Crystal  Space group  observed  Theory  Result
hexagonal Fe3Ge  -  -  r²SCAN  ε_2^inter(0.5 eV) 73; ε_2^inter(0.75 eV) 40; ε_2^inter(1 eV) 32; ε_2^inter(1.25 eV) 19; ε_2^inter(1.5 eV) 19; ε_2^inter(2 eV) 21
CrO3  Pnma  CrO3 (Ama2): density 2.74 g/cm³  r²SCAN+rVV10  rigidity modulus 14.0 GPa; Young's modulus E 33.9 GPa; ν 0.21; density 3.06 g/cm^3; bulk modulus −V(∂P/∂V) 17.6 GPa; universal anisotropy index (5G_V/G_R + K_V/K_R − 6) 1.2
C16H24MgN2O8  P-1  -  HSE  calculated bandgap 4.7 eV
FrI2F  P4/mmm  -  r²SCAN + spin-orbit coupling  energy separation of the spin-split valence bands 0.00 meV; spin-splitting parameter α of the valence band 0.00 eV Å; spin-orbit-induced spin splitting in the conduction band 0.00 meV; spin-splitting parameter α of the conduction band 0.00 eV Å
C20H11ClN2O2  P-1  -  r²SCAN+rVV10  average Bader volume of C 10.0 Å^3; average Bader volume of H 6.5 Å^3; average Bader volume of O 15.3 Å^3; average Bader volume of N 13.2 Å^3; average Bader volume of Cl 29.5 Å^3
Rb6U2Mo4O21  P-1  -  r²SCAN shifted to the HSE06 gap  index of refraction at 589 nm along a principal axis tilted 41° from a 1.86; principal refractive index at 589 nm (axis inclined 18° to c) 1.89; 589 nm refractive index along an indicatrix axis inclined at 49° to b 1.89
V2Mn3Ga  Cmmm  -  r²SCAN  d ln M/d ln V 1.21; bulk modulus −V(∂P/∂V) 95.8 GPa
K3BeCl5  I4/mcm  -  r²SCAN  r2SCAN E_g w/o SOC 6.06 eV
CsKNa2Se2  P4mm  -  r²SCAN+rVV10  cesium 5p occupation number per atom 5.9; normalized first moment of the occupied Cs 5p projected density of states about the VBM -8.02 eV; potassium 3p occupation number per atom 6.0; normalized first moment of the occupied K 3p projected density of states about the VBM -13.96 eV; selenium 4p occupation number per atom 5.4; normalized first moment of the occupied Se 4p projected density of states about the VBM -0.65 eV
Sr2CuTaS5  Cmc21  -  r²SCAN  copper 3d occupation number per atom 9.6; centroid of the occupied Cu 3d PDOS (E_F = 0) -2.47 eV; tantalum 5d occupation number per atom 3.6; sulfur 3p occupation number per atom 5.0; centroid of the occupied S 3p PDOS (E_F = 0) -2.91 eV
Mg2AgAu  P4/mmm  -  r²SCAN  DOS(E_F) (with SOC) 0.28 per eV per atom
Ti6ZnIn  P4/mmm  -  r²SCAN  worst-axis ρ_0λ 20.0 ×10⁻¹⁶ Ω m²
BiTe2  C2/m  -  r²SCAN+rVV10  bismuth 6s occupation number per atom 2.0; normalized first moment of the occupied Bi 6s projected density of states about the VBM -11.01 eV; bismuth 6p occupation number per atom 2.6; tellurium 5s occupation number per atom 1.9; normalized first moment of the occupied Te 5s projected density of states about the VBM -11.01 eV; tellurium 5p occupation number per atom 4.3
Mg4Pd5Bi4  R3m  -  r²SCAN  palladium 4d occupation number per atom 9.5; centroid of the occupied Pd 4d PDOS (E_F = 0) -3.21 eV; bismuth 6s occupation number per atom 1.8; centroid of the occupied Bi 6s PDOS (E_F = 0) -11.22 eV; bismuth 6p occupation number per atom 3.8; centroid of the occupied Bi 6p PDOS (E_F = 0) -3.21 eV
LaBi3  Cmcm  -  r²SCAN+rVV10  worst-axis ρ_0λ 19.3 ×10⁻¹⁶ Ω m²
Ti2PtGa  P4/mmm  -  r²SCAN  3d-projected local density of states at the Fermi level per eV per titanium atom 1.05; 5d-projected local density of states at the Fermi level per eV per platinum atom 0.33; 4s-projected local density of states at the Fermi level per eV per gallium atom 0.027; 4p-projected local density of states at the Fermi level per eV per gallium atom 0.20
CuInCr4Se8  F-43m  -  r²SCAN  conduction-band density-of-states effective mass 0.074 m0; N_c at 300 K 5.1e+17 cm⁻³; splitting between the lowest CB and the next like-spin CB 1.23 eV; energy separation to the opposite-spin conduction band minimum 0.47 eV; hole effective mass 2.6 m0; hole density-of-states effective mass 3.8 m0
LaY4Se5  C2/m  -  r²SCAN  unscreened free-carrier plasma energy ħω_p 4.96 eV; minimum unscreened plasma energy over polarizations 4.69 eV; lowest plasmon energy 2.71 eV; optical transparency window width ΔE above the plasmon 0.00 eV; plasmonic quality factor −ε_1/ε_2 at 633 nm 1.6; opaque-surface solar absorptance α_sol 33 %
Cs2PoI4  I4/mmm  -  r²SCAN+rVV10  Bader partial charge averaged over Cs sites 0.82 e; Bader partial charge averaged over Po sites 0.54 e; Bader partial charge averaged over I sites -0.55 e
LaNiRhSbAs  P4/nmm  -  r²SCAN  cell volume per atom 19 A^3/atom
Sn3Bi  Fm-3m  -  r²SCAN+rVV10  density of states at the Fermi level 0.53 per eV per atom
MgInSn2  Cmcm  -  r²SCAN  heat of formation 0.0 eV per atom
Na3Gd(BO3)2  P21/c  -  r²SCAN shifted to the HSE06 gap  principal refractive index at 589 nm (axis inclined 58° to c) 1.65; refractive index n_b at 589 nm 1.67; index of refraction at 589 nm along a principal axis tilted 26° from a 1.68
Fe2Ru3Ir7  Fmmm  -  r²SCAN  heat of formation -0.1 eV per atom